formula, system, method, remark, result
a Ga vacancy near the interface of SiO2 on the polar faces of Al0.25Ga0.75N, "1.2 Å into the Al0.25Ga0.75N from interface 2, the N face, (000-1), of Al0.25Ga0.75N against SiO2, at a site bonded to 4 N", hybrid DFT (HSE06), one site in one model; this method missed its lab check, "Fermi contact coupling of 14N at the atom carrying the most spin, charge state +2 22.8 MHz"
"N dangling bond back-bonded to two Si with F added, near the interface of Si3N4 with the polar faces of GaN", "interface 2, GaN (000-1) (N face)/amorphous Si3N4, d = 1.8 Å into the Si3N4", hybrid DFT (HSE06), one site in one model; the passivant doesn't stay bonded at the defect; the defect moves or rebonds away from this site; this method missed its lab check, "Fermi contact coupling of 14N at the atom carrying the most spin, charge state -1 29.7 MHz"
Ga dangling bond (backed by three N) with added NH2 near the interface of Al2O3 on Al0.25Ga0.75N(0001), "0.8 Å deep in Al0.25Ga0.75N, interface 1, Ga-face (0001) Al0.25Ga0.75N/Al2O3", hybrid DFT (HSE06), one site in one model; its depth differs with its charge; this method missed its lab check, "Fermi contact coupling of 14N at the atom carrying the most spin, charge state +1 52.4 MHz"
Al vacancy in the near-interface region of Si3N4 on polar-face Al0.25Ga0.75N, "1.4-Å depth in Al0.25Ga0.75N relative to interface 2, (000-1) (N-polar) Al0.25Ga0.75N face adjoining Si3N4, bonded to 4 N atoms", hybrid DFT (HSE06), one site in one model; this method missed its lab check, "Fermi contact coupling of 14N at the atom carrying the most spin, charge state -2 41.1 MHz"